At the PBE level, Ni3CoSi4 [Pm, no. 6] shows a shortest Co–neighbor distance in the first coordination shell of 2.264 Å and a distance from Co to its farthest first-shell neighbor of 2.358 Å.
At the PBE level, Co2GeSi [P2_1, no. 4] shows a shortest Co–neighbor distance in the first coordination shell of 2.292 Å and a distance from Co to its farthest first-shell neighbor of 2.910 Å.
According to PBEsol, NiPt2CoFe4 [Cm, no. 8] has a shortest Co–neighbor distance in the first coordination shell of 2.416 Å and a distance from Co to its farthest first-shell neighbor of 2.603 Å.
At the PBEsol level, Ru3Co [P-6m2] (-1% biaxial strain in the (0001) plane) (remark: doubtful) shows a shortest Co–neighbor distance in the first coordination shell of 2.521 Å and a strain component in the direction normal to (0001) of 0.039 %.
At the LDA level, Fe5Co3B4 [Cm] shows a shortest Co–neighbor distance in the first coordination shell of 2.095 Å and a distance from Co to its farthest first-shell neighbor of 2.633 Å.
At the PBEsol level, FeCo2 [C2/m] shows a shortest Co–neighbor distance in the first coordination shell of 2.402 Å and a distance from Co to its farthest first-shell neighbor of 2.525 Å.
According to PBE, Co2Ir [C2/c, no. 15] has a shortest Co–neighbor distance in the first coordination shell of 2.559 Å and a distance from Co to its farthest first-shell neighbor of 2.622 Å.
At the r2SCAN level, Sn3Co3Si [Cm, no. 8] shows a shortest Co–neighbor distance in the first coordination shell of 2.266 Å and a distance from Co to its farthest first-shell neighbor of 2.999 Å.
At the PBEsol level, CoAl [Cm] shows a shortest Co–neighbor distance in the first coordination shell of 2.405 Å and a distance from Co to its farthest first-shell neighbor of 2.871 Å.
At the PBE level, CoCrGe2 [P21] shows a shortest Co–neighbor distance in the first coordination shell of 2.367 Å and a distance from Co to its farthest first-shell neighbor of 3.000 Å.
At the PBEsol level, CoAuAs [P-62m, no. 189] (at a pressure of 7.5 GPa) (remark: doubtful) shows a shortest Co–neighbor distance in the first coordination shell of 2.552 Å.
At the LDA level, GaCo2CuO4 [C2/m, no. 12] shows a shortest Co–neighbor distance in the first coordination shell of 1.855 Å and a distance from Co to its farthest first-shell neighbor of 1.886 Å.
According to PBEsol, SnPtCo2O4 [C2/m] has a shortest Co–neighbor distance in the first coordination shell of 1.874 Å and a distance from Co to its farthest first-shell neighbor of 1.916 Å.
At the PBEsol level, Ni2Co3Si10 [C2/m, no. 12] shows a shortest Co–neighbor distance in the first coordination shell of 2.290 Å and a distance from Co to its farthest first-shell neighbor of 2.305 Å.
According to PBEsol, Co3PtPd2O6 [C2/m, no. 12] has a shortest Co–neighbor distance in the first coordination shell of 1.881 Å and a distance from Co to its farthest first-shell neighbor of 1.893 Å.
At the PBEsol level, cobalt(II) oxide (CoO) [R3m, no. 160] (-3% (0001) biaxial strain, out-of-plane dimension fixed) (remark: doubtful: the cell may not be fully relaxed) shows a shortest Co–neighbor distance in the first coordination shell of 1.841 Å and a distance from Co to its farthest first-shell neighbor of 1.870 Å.
At the PBEsol level, CoNiAl2 [Pm] shows a shortest Co–neighbor distance in the first coordination shell of 2.354 Å and a distance from Co to its farthest first-shell neighbor of 3.034 Å.
At the PBE level, Co3Ni5Si8 [Pm] shows a shortest Co–neighbor distance in the first coordination shell of 2.256 Å and a distance from Co to its farthest first-shell neighbor of 2.735 Å.